DFT results

## aqueous cleavage of the Si-O bond of Si(C3H7)(OH)2-OSiH3 (a cluster model of a low-k film or a silane's monolayer) by HF2⁻, extra explicit waters: 3, etchant: 1 M, mechanism: associative
r²SCAN-D4/SMD//B3LYP-D4 results
remark: this method missed its lab check; a lower path may exist
ΔG‡ at 25 °C (maximum rise in G from the reactants or any prior minimum): 55.0 kJ/mol
log10 of the Eyring rate constant per bond (s⁻¹) at 25 °C and 1 M etchant: 3.1

## hydroxylated α-Al2O3(0001), with 15.3 bridging OH per nm², reaction O-H* + CoCp2 → O-Co(C5H5)* + CpH (first ligand exchange), 1.37 nm² cell
HSE06-D3(BJ)//r²SCAN+rVV10 results
remark: not checked against measurements; includes a rearrangement after desorption; its electronic state is in doubt
desorption energy E$_{des}$ (gaseous product): -0.90 eV